rev-vdW-DF2 predicts that Rh in place of one Ru atom in the top plane of the Ru(10-10) surface has a Rh height above the topmost atoms of the clean surface of 0.02 angstrom, an off-site relaxation distance of rhodium of 0.02 angstrom, a nearest Rh–Ru separation of 2.64 angstrom, a net Bader charge of Rh of -0.22 e and a largest shift in a host atom's position of 0.02 angstrom.

DFT-r2SCAN gives an ordered alloy with Sn on 1 of 8 Ga sites in GaAs (F-43m) (neutral Ga7SnAs8 cell of symmetry F-43m, in tension along [111], other stresses relaxed) a transverse strain perpendicular to the loading direction and to [1-10] at 15% tensile strain of -2.3 %, a transverse strain perpendicular to the loading direction and to [1-10] at 16.4% tensile strain of -2.4 %, a transverse strain perpendicular to the loading direction and to [1-10] at 17.5% tensile strain of -2.4 %, a transverse strain perpendicular to the loading direction and to [1-10] at 18.1% tensile strain of -2.4 %, a transverse strain perpendicular to the loading direction and to [1-10] at 18.8% tensile strain of -2.4 % and a transverse strain perpendicular to the loading direction and to [1-10] at 20% tensile strain of -2.4 %.

harmonic transition-state theory on rev-vdW-DF2 gives CH3CHCHNCH3* → CH3CCHNCH3* + H*, Al/Cu-terminated θ-CuAl2(101) (remark: this method missed its lab check on barriers; the surface itself rearranges) a lg(k_rev/s⁻¹) at 300 °C, site-normalised, unit coverages of 6.2.

DFT-r2SCAN predicts that an O atom (bonded to 3 Ga; 3.09 Å from the defect) at an O vacancy (charge +2; the missing O was bonded to 4 Ga; nearest metals Ga at 2.1 Å, Ga at 2.1 Å, Ga at 2.3 Å, Ga at 2.4 Å and Ga at 3.1 Å) in amorphous Ga2O3 (remark: not checked against measurements; a learned potential made the glass; without the cell's charged background, about 0.2 eV higher per unit of positive charge; with the core hole its sign may differ) has an initial-state contribution to the O 1s binding energy shift from the average over O atoms in the defect-free film of 0.64 eV and an initial-state O 1s core-level shift (CLS) from the same atom's binding energy in the pristine structure of 0.33 eV.

RPBE//rev-vdW-DF2 predicts that the splitting of surface-bound SiH3SiHSiH3 into surface-bound SiH3SiH and SiH3 on the Si-terminated (210) face of TiSi (b shortest, a longest) (remark: not checked against measurements; an adsorbate has partly split) has a reaction energy at infinite separation of the adsorbed species of 0.24 eV.

PBEsol + Landauer transport predicts that Ru-doped Σ7 (111) twist grain boundary in fcc Cu (substitutional solute on the Cu site, 0.86 atoms nm⁻²) (remark: the same calculation in r2SCAN missed its lab check on pure metals' clean boundaries; the solute hardly binds there; the solute's site lies off the boundary plane; the solute changed the boundary's structure; may not be converged) has a RA_doped − RA_clean of 0.138 fΩ m², an area-specific resistance of 0.243 fΩ m², an average electron reflection coefficient of 21.4 % and a Landauer–Büttiker conductance per unit area of 0.8771 ×10¹⁵ S/m².

DFT-HSE06 predicts that the (Sn_Hf–Sr_Hf) defect complex in monoclinic HfO2 (P21/c) (charge -1, spin 1/2, about C1 symmetry, nucleus: Sr with 7 O at 2.27 to 2.52 Å, part of the defect, 4.45 Å from the atom with the most spin) (remark: this charge is never the stable one; the isotropic part lacks core polarization) has a smallest-magnitude principal value of the ⁸⁷Sr hyperfine tensor of -8.24 MHz, an intermediate-magnitude principal value of the ⁸⁷Sr hyperfine tensor of -8.26 MHz and a strontium-87 hyperfine tensor eigenvalue with the largest absolute value of -18.7 MHz.

HSE06 (relaxed in HSE06) gives vacant O site in amorphous In–Ge oxide (In:Ge = 5:1) (E_F = E_C, 21 sampled sites capable of trapping electrons) (remark: a learned potential made the glass; not checked against measurements) a proportion of sites with a stable charge of +2 of 86 % and a proportion of sites with a stable charge of 0 of 14 %.

DFT-r2SCAN gives an O atom (bonded to 4 Zn at 1.96 to 2.06 Å) (the higher in coupling of 2 such) in amorphous Ga-Zn oxide (Ga:Zn = 1:5) (defect-free, quenched sample 5) (remark: such values missed their lab check; a learned potential made the glass) a nuclear quadrupole coupling constant C_Q of ¹⁷O of 2.58 MHz and a η_Q of 0.58.

rev-vdW-DF2 predicts that monolayer SnS2 on monolayer ZrS2 (parallel, AbC AbC → AbC BcA sliding) (stacking listed bottom to top, anions in uppercase, layers strained to a common in-plane lattice constant) (remark: not checked against measurements; this method probably binds layers somewhat too strongly) has a layer–layer binding energy E_b in the AbC AbC stacking of 18.31 meV/Å^2, a sliding energy barrier from AbC AbC stacking of 25.45 meV per unit cell, a sliding energy barrier per unit area, starting from AbC AbC stacking of 2.185 meV/Å^2 and a sliding barrier out of AbC BcA stacking of 6.29 meV per unit cell.

RPBE-D3//r²SCAN+rVV10 predicts that EtSH adsorbed on GaN(0001), with three Cl for every four top Ga atoms (undissociated, 0.95 molecules/nm²) (remark: not checked against measurements; the slab has an unscreened polarization field) has a binding energy to the surface (negative if bound) of -0.27 eV.

r²SCAN molecular dynamics gives the recoil ejection of Br from the surface of OH-bearing amorphous InGaZnO4 in reconstructed form, with OH exchanged for Br at 0.9 per nm² (momentum imparted along the outward normal to the topmost atom, Br, held to the surface by 1 Br-In bond, 1.16 nm² surface cell at 0 K) (remark: not checked against measurements; it probably comes clear as an ion, and the cost of making it neutral is counted; a learned potential made the glass; from the kinematics of one elastic head-on hit from behind, so not a sputtering threshold) an E_min for He ions to deliver the threshold recoil of 23.8 eV, an E_min for Ne ions to deliver the threshold recoil of 6.72 eV, an E_min for Ar ions to deliver the threshold recoil of 4.87 eV, an E_min for Kr ions to deliver the threshold recoil of 4.33 eV, an E_min for Xe ions to deliver the threshold recoil of 4.60 eV and a critical electron-beam energy for recoil ejection of 139 keV.

HSE06 on r²SCAN geometries predicts that a Ga atom (bonded to 4 O; 3.52 Å from the defect) at interstitial H (charge -1; as H on metal; nearest metals Ga at 1.6 Å, Ga at 2.5 Å, Zn at 2.6 Å, Ga at 2.9 Å and Ga at 3.1 Å) in amorphous gallium zinc oxide with an atomic Ga:Zn ratio of 2:1 (remark: such values missed their lab check; a learned potential made the glass; usually not the lowest form at this charge) has a ⁷¹Ga quadrupolar coupling constant C_Q of -19.3 MHz.

r²SCAN with a full core hole predicts that an O atom (neighbours Ga at 1.86 Å (which has 4 O), Zn at 2.07 Å (4 O), Zn at 2.19 Å (4 O), In at 2.20 Å (5 O); 2.89 Å from the defect) at an O vacancy (charge 0; the missing O was bonded to 1 In, 1 Ga and 2 Zn; nearest metals Zn at 1.8 Å, In at 1.9 Å, Zn at 1.9 Å, Ga at 2.5 Å and Zn at 3.4 Å) in amorphous In-Ga-Zn-O (In:Ga:Zn = 1:1:2) (convolved with a 1 eV broadening function, energies calibrated on the observed peak of ZnO) (remark: such values missed their lab check; a learned potential made the glass) has an E_onset (O K-edge, σ = 0.25 Mb) of 532.33 eV, a spectral centroid E_c of the oxygen K-edge absorption in the range 528 to 548 eV of 537.92 eV, an O K-edge XANES peak energy (peak 1 of 2) of 533.8 eV and an energy of the 2nd of 2 maxima in the oxygen K-edge X-ray absorption spectrum of 535.6 eV.

PBEsol at r²SCAN's lattice predicts that interstitial H next to interstitial H in zinc-blende CdTe (F-43m) (charge 0, D2d symmetry, local vibrational mode: the highest of 5, mainly a stretch of H-H) has a harmonic wavenumber for a supercell of 64 lattice sites with single-k-point sampling of 3978 cm^-1.

DFT-HSE06 predicts that a silicon vacancy close to the Si(001)/Si2N2O interface (9.0 Å into the Si from interface 2, Si coordination 4) (remark: one site in one model; the defect moves or rebonds away from this site) has a net spin moment, q = -1 of 1 Bohr magnetons, a minimum Si–Si distance across the vacancy (q = -1) of 2.41 angstrom and a maximum on-site spin moment from Hirshfeld partitioning, on Si, charge state -1 of 0.47 Bohr magnetons.

a collision-limit estimate on r²SCAN-D4//PBE0-D3(BJ) predicts that the gas-phase reaction Mn(SiH3)(CO)5 → Mn(CO)5 + SiH3 (remark: not checked against measurements) has a common logarithm of an upper bound on the high-pressure-limit rate constant in s⁻¹ at 200 °C of -8.1, a common logarithm of an upper bound on the high-pressure-limit rate constant in s⁻¹ at 300 °C of -3.4 and a common logarithm of an upper bound on the high-pressure-limit rate constant in s⁻¹ at 400 °C of -0.2.

HSE06 on r²SCAN geometries gives an O atom (bonded to 2 In and 2 Zn at 1.96 to 2.21 Å) in amorphous In-Ga-Zn-O (In:Ga:Zn = 3:1:1) (no defects, quench #5) (remark: such values missed their lab check; a learned potential made the glass) a nuclear quadrupole coupling constant C_Q of ¹⁷O of 1.92 MHz.

HSE06-D3(BJ)//r²SCAN+rVV10 predicts that the etch step (*Ge)SiCl3 + H2O(g) → *GeH + SiCl3(OH)(g) (H2O breaking the last Si-Ge back bond) on slab of Ge(111) whose top-layer atoms are each capped with one H (1.25 nm² slab model) (remark: r2SCAN+rVV10 missed its lab check on barriers) has a ΔE‡ relative to the adsorbed reactants of 1.74 eV, a TS energy relative to isolated reactants of 1.55 eV, a reverse barrier height measured from the adsorbed product state of 2.10 eV and an overall barrier height (greatest energy of any state above any preceding one, desorption steps included) of 1.74 eV.

HSE06 ΔSCF on r²SCAN+rVV10 geometries predicts that a surface N atom (bonded to H and Si, and to Si of the adsorbate; accepting an H bond from N, donating an H bond to N; 0.1 Å above the adsorbate-free surface's top heavy atom) beside the adsorbed product of the step N-H* + SiH(NMe2)3 → N-Si(NMe2)3* + H2 on β-Si3N4(0001) (6.0 NH2/nm², 6.0 NH/nm²) (θ = 0.67 nm⁻²) (remark: its lab check passed, but had no case like this; the product may have lower forms) has a N 1s BE (vs. E_vac of the adsorbate-free surface, one-point calibration to experiment) of 401.25 eV and a ΔE_B(N 1s) relative to the substrate line of 0.81 eV.

r²SCAN ΔSCF on r²SCAN+rVV10 geometries predicts that a Cl atom (in Cl2Si; bonded to Si; one of 2 alike) of reacted SiH2Cl2 (split into Cl2Si (on Pd) and 2 × H (on Pd)) on bare Pd(111) (coverage 0.95 per nm²) (remark: not checked against measurements; other products may be lower) has a ΔBE(Cl 2p3/2) vs. Cl bonded to Si in SiH2Cl2(g) (adsorbate-free surface work function Φ added) of -2.53 eV, a Cl 2p3/2 BE shift, initial-state part (adsorbate-free surface WF added, reference: Cl bonded to Si in gas-phase SiH2Cl2) of 0.13 eV and a Cl 2p3/2 BE shift due to final-state effects, referenced to Cl bound to Si in SiH2Cl2 vapor (WF of the adsorbate-free surface added to the BE) of -2.66 eV.

rev-vdW-DF2 gives the reaction Rh(cyclo[CCH2CH2CHCHCH2CH2CH])(Cp)* → Rh(Cp)* + cyclo[CCH2CH2CHCHCH2CH2CH]* on Rh(100) (remark: this method puts whole depositions too far uphill; an adsorbate's ring lies on the surface, and has nearly left its metal) a reaction energy at infinite separation of the adsorbed species of -0.03 eV.

a mean-field microkinetic model on optB88-vdW//rev-vdW-DF2 (worse than guessing on published processes) predicts that thermal atomic layer deposition of MoSi2 on the Si-terminated (112) surface of tetragonal MoSi2 using alternating Mo(N(CH3)2)4 and Si3H8 pulses, Mo(N(CH3)2)4 first (doses: 10 Pa for 2 s then 100 Pa for 10 s, with 5 s purges) (remark: this model missed its lab check; growth from the precursor alone may be false; the model has no sink for the precursor's carbon, so any that stays limits growth; saturation is unsure, as dense layers rebuild the surface; unlimited, CVD-like growth from an endless supply of gas, with solid Si3N4 favoured) has a net Mo loading per cycle at T = 200 °C of 2.8 atoms/nm², a net Si loading per cycle at T = 200 °C of 5.5 atoms/nm², a net Mo loading per cycle at T = 300 °C of 100 atoms/nm² and a net Si loading per cycle at T = 300 °C of 210 atoms/nm².

r²SCAN-D4/SMD//B3LYP-D4 gives F⁻-mediated splitting of Zr(OH)3-OZr(OH)3 (ZrO2 model cluster) at its Zr–O bond under aqueous conditions (1 M etchant, 6 more waters treated explicitly, bond from the metal to the incoming group forms first) (remark: this method missed its lab check; the change with temperature is unreliable; the metal has fewer neighbors than in many solids, so may react far more easily than its film; the metal may hold too few waters; ωB97M-V's barriers on metals are below measured ones; forms with a further bridge, which can be much lower, were left out) a log10(k_Eyring/s⁻¹) per bond at 80 °C with 1 mol/L etchant of 5.6.